## slab model of the monoclinic Hf0.5Zr0.5O2 (100) surface (P21/c, free-standing, 6 cation layers), Hf/Zr alternating plane by plane, after adsorption of 1 H2O per side per 27 Å² cell
LDA on r2SCAN+rVV10 geometries results
remark: not checked against measurements; sensitive to the arrangement of H
absolute value of the vacuum-level discontinuity across the film: 0.01 eV

## a free-standing (111) film of 3 cation layers cut from monoclinic (P21/c) HfO2, with 4 H2O taken up on each face per 49 Å² cell
r2SCAN on r2SCAN+rVV10 geometries results
remark: not checked against measurements; sensitive to the arrangement of H
absolute value of the vacuum-level discontinuity across the film: 0.00 eV

## a free-standing (010) film of 4 cation layers cut from polar orthorhombic (Pca21) ZrO2, polar axis c, with 2 H2O taken up on each face per 27 Å² cell
LDA on r2SCAN+rVV10 geometries results
remark: not checked against measurements; it may have no barrier to the lower form; sensitive to the arrangement of H; only metastable
absolute value of the vacuum-level discontinuity across the film: 0.00 eV